[HSE06] SrBiO3 [P21/c]: calculated E_g (direct) = 2.02 eV, calculated band-gap energy (incl. SOC) = 1.06 eV, calculated lowest direct bandgap including spin-orbit interaction = 1.91 eV
[r2SCAN+rVV10] C16H12Br2F2S2 [P-1]: shortest C–H bond length = 1.08 Å, shortest C–F bond length = 1.35 Å, smallest carbon–carbon separation d_min = 1.38 Å, shortest C–S bond length = 1.82 Å, shortest C–Br bond length = 1.91 Å
[r2SCAN] AuAgBa₄O [Cmcm]: barium 5p occupation number per atom = 5.9, barycentre of the filled part of the Ba 5p band referenced to the Fermi energy = -14.41 eV, silver 4d occupation number per atom = 9.9, barycentre of the filled part of the Ag 4d band referenced to the Fermi energy = -4.94 eV, gold 5d occupation number per atom = 9.9, barycentre of the filled part of the Au 5d band referenced to the Fermi energy = -4.54 eV
[r2SCAN+rVV10 shifted to the HSE06 gap] Sn4GeTe5 [I4]: refractive index perpendicular to the c axis at 589 nm = 3.06, refractive index n in the crystallographic c direction at λ = 589 nm = 5.05
[r2SCAN+rVV10] CuRbCsP [P2₁/m]: energy above hull (E_hull) = 0.0 meV atom⁻¹, cohesion energy = 2.73 eV/atom, density = 4.32 g/cm3
[r2SCAN] NbPd2Pt9 [P4/mmm]: DOS(E_F) = 1.12 per eV per atom
[r2SCAN] CuFe₄Nb [F4̄3m]: interband part of Im ε(ω) at a photon energy of 3 eV = 18, interband part of Im ε(ω) at a photon energy of 5 eV = 10
[HSE06] Eu₂NaSe₃ [Immm]: calculated E_g (one spin channel) = 3.03 eV
[r2SCAN] Au₆MnTi [C2/m]: normalized volume derivative of the magnetic moment, (V/M)(dM/dV) = 0.18, B = 151 GPa
[HSE06] CsRbTiSe2S [C2/m]: calculated band gap = 2.24 eV
[r2SCAN] Au₈Cr [I4/mmm]: real relative permittivity (n² − k²) at 633 nm = -11, imaginary part of the dielectric function at 633 nm = 9.1
[r2SCAN] TiPdCuGa [F-43m]: titanium 3d occupation number per atom = 2.9, barycentre of the filled part of the Ti 3d band referenced to the Fermi energy = -2.10 eV, palladium 4d occupation number per atom = 9.2, barycentre of the filled part of the Pd 4d band referenced to the Fermi energy = -4.00 eV, copper 3d occupation number per atom = 9.7, barycentre of the filled part of the Cu 3d band referenced to the Fermi energy = -3.39 eV
[r2SCAN+rVV10] C₅H₈NO₄Tl [P2₁]: oxygen 2p occupation number per atom = 4.7, DOS-weighted average of E − E_VBM over occupied O 2p states = -3.34 eV, nitrogen 2p occupation number per atom = 3.9, DOS-weighted average of E − E_VBM over occupied N 2p states = -7.80 eV, hydrogen 1s occupation number per atom = 0.6, DOS-weighted average of E − E_VBM over occupied H 1s states = -6.19 eV
[r2SCAN] GaPt₂Mg₃Li₂ [P4̄m2]: interband part of Im ε(ω) at a photon energy of 0.5 eV = 77, interband part of Im ε(ω) at a photon energy of 0.75 eV = 69, interband part of Im ε(ω) at a photon energy of 1 eV = 33, interband part of Im ε(ω) at a photon energy of 1.25 eV = 18, interband part of Im ε(ω) at a photon energy of 1.5 eV = 13, interband part of Im ε(ω) at a photon energy of 2 eV = 5.4
[r2SCAN] ScZr2B6 [P6/mmm]: CIELAB lightness L* = 74, a* = -3, CIE b* = 0.00, chroma in the CIE L*a*b* colour space = 3
[r2SCAN] Pd₈Mn₂As [Immm]: formation enthalpy = -0.35 eV/atom
[r2SCAN] AlTi₅Sb₂ [I4/mcm]: smallest aluminum–aluminum separation d_min = 2.60 Å, smallest titanium–titanium separation d_min = 2.60 Å, shortest Ti–Al bond length = 2.74 Å, shortest Ti–Sb bond length = 2.74 Å
[r2SCAN+rVV10] WNb₃Te₇Se [R3m]: formation enthalpy = -0.46 eV/atom
[r2SCAN] Mg5Ag5Ga2 [C2/m]: real relative permittivity (n² − k²) at 633 nm = -19, imaginary part of the dielectric function at 633 nm = 22
[r2SCAN+rVV10] NbAu₃Te₂Se₂ [Cmm2]: formation enthalpy = -0.29 eV/atom
[r2SCAN] Eu₃B₂O₆ [C2/c]: electron effective mass along an axis tilted 16 degrees from [101̄] = 0.61 m_e, electron effective mass along the b axis = 0.78 m_e, electron effective mass along an axis tilted 4 degrees from [101] = 0.81 m_e
[r2SCAN+U shifted to the HSE06 gap] Ni₂LiP₃O₁₀ [P2₁/m]: refractive index at 12° from [001] at a wavelength of 589 nm = 1.69, RI at 589 nm (vibration direction 20° from a) = 1.69, refractive index along the b axis at 589 nm = 1.70
[r2SCAN+rVV10 shifted to the HSE06 gap] C10H8N4S [P3221]: photon energy at which the direct absorption coefficient reaches 1 μm⁻¹ = 4.87 eV, calculated absorption onset energy minus bandgap = 0.03 eV, photon energy at which the direct absorption coefficient reaches 10 μm⁻¹ = 5.04 eV, absorption coefficient at 589 nm from direct transitions = 0.00 per μm, ideal PCE at 0.5 μm absorber thickness (direct transitions only) = 0.0 %
[r2SCAN+rVV10] cubic perovskite CsCaBr3 [Pm-3m]: density-of-states mass of conduction electrons = 0.46 m_e, CB effective density of states at 300 K = 7.7e+18 cm^-3, E_CB2 − E_CB1 = 0.01 eV, hole effective mass = 1.8 m_e, hole DOS effective mass = 7.0 m_e, valence band effective density of states N_v at 300 K = 4.6e+20 cm^-3